r2SCAN+U run on 4H-BaMnO3 (P63/mmc) finished: electron density of states mass = 3.3 m_e, effective density of conduction states at 300 K = 1.5e+20 per cm³, distance to the next conduction band of its spin = 0.00 eV, hole mass = 2.9 m_e, hole density of states mass = 2.5 m_e, effective density of valence states at 300 K = 1e+20 per cm³